Simulation summary

Within PBE0-D3(BJ)/SMD//B3LYP-D4, HF/H$_3$O⁺-mediated cleavage of the Ge–N bond in aqueous solution (oxidised germanium nitride surface modelled as a GeF$_3$-NHGe(OH)$_3$ cluster) (3 further explicit waters, etchant at 1 mol/L, its parts already together, associative path) (remark: this method missed its lab check; no saddle was found, so a constrained structure stands in for it) is found to have a free energy of the Ge–N bond-breaking transition state TS4 relative to the isolated reactants at 25 °C of -8.9 kJ mol⁻¹.

Within r2SCAN-D4/SMD//B3LYP-D4, the Si-N cleavage reaction in silicon nitride wet etching by aqueous HF$_2$⁻ (model cluster SiF$_3$-NHSiH$_3$) (6 further explicit waters, etchant at 1 mol/L, associative path) (remark: this method missed its lab check) is found to have a Gibbs free energy of TS4 (Si–F bond formation) relative to the separated reactants at 25 °C of 12.6 kJ mol⁻¹, a ΔG of adduct intermediate IM4 with respect to the separate reactants at 25 °C of -48.1 kJ mol⁻¹, a Gibbs energy of the fifth transition state relative to the separated reactants, Si-N breaks and H transfer, 25 °C of -26.8 kJ mol⁻¹ and a G(product complex) − G(separated reactants) at 25 °C of -51.2 kJ mol⁻¹.

the oxidation of the Ge-Si linkage of the cluster Ge(OH)$_3$-SiH$_3$, modelling SiGe, by aqueous CH₃COOOH in the presence of HF (3 further explicit waters, etchant at 1 mol/L, its parts already together, multistep oxidation) was studied in PBE0-D3(BJ)/SMD//B3LYP-D4 (remark: this method missed its lab check), where its free energy of the Ge–Si bond-breaking transition state TS4 relative to the isolated reactants at 25 °C equals 47.4 kJ mol⁻¹, its Gibbs energy of the fourth intermediate relative to the separated reactants (with the bond broken and nothing in its place, 25 °C) equals -9.8 kJ/mol, its Gibbs energy of the fifth intermediate relative to the separated reactants (with the bond broken and nothing in its place, 25 °C) equals -1.1 kJ/mol, its Gibbs energy of the sixth intermediate relative to the separated reactants (with the bond broken and nothing in its place, 25 °C) equals -0.9 kJ/mol, its Gibbs energy of the seventh intermediate relative to the separated reactants (with the bond broken and nothing in its place, 25 °C) equals 10.5 kJ/mol and its Gibbs energy of the eighth intermediate relative to the separated reactants (with the bond broken and nothing in its place, 25 °C) equals 7.0 kJ/mol.

the Si-N cleavage reaction in silicon nitride wet etching by aqueous H$_2$F$_3$⁻ (model cluster Si(NH$_2$)$_2$(OH)-N(SiH$_3$)$_2$) (3 further explicit waters, etchant at 1 mol/L, associative path) was studied in PBE0-D3(BJ)/SMD//B3LYP-D4 (remark: this method missed its lab check; in ωB97M-V/SMD it lies below a neighboring minimum, so is no barrier from that side), where its ΔG$_{TS4}$ relative to the sum of the isolated reactants (H transfer, T = 25 °C) equals -3.9 kJ mol⁻¹ and its free energy of the fifth transition state (hydrogen transfer) with respect to the isolated reactants at 25 °C equals -2.7 kJ mol⁻¹.